anatase TiO2 (I41/amd), Cu-for-Ti substitution, charge 0, spin 3/2, about C2v symmetry, nucleus: Ti with 6 O at 1.81 to 2.10 Å, 3.15 Å from the atom with the most spin, mean of 2 alike | HSE06 hybrid DFT (remark: not checked against measurements; a lower, rearranged state exists) | C_Q(⁴⁷Ti) 18.7 MHz | asymmetry of the EFG tensor 0.25